DFT results

Compound	Space group	Case	Method	Remark	Isotropic hyperfine parameter a for zirconium-91 [MHz]
monoclinic ZrO2	P21/c	Rh on Zr's site, charge +1, spin 1, about C1 symmetry, nucleus: Zr with 7 O at 2.03 to 2.32 Å, 3.45 Å from the atom with the most spin	r²SCAN on HSE06 geometries	hardly checked against measurements for such a metal; the isotropic part is numerically unsure by about 3 MHz; the isotropic part lacks core polarization; in a test radical the isotropic part was over 25% off the all-electron value	-4.16